LaPtGe3 [I4mm] was studied in rev-vdW-DF2, where its D(E) averaged from about 0.2 eV below to about 0.2 eV above E$_F$ equals 0.281 states/eV per atom.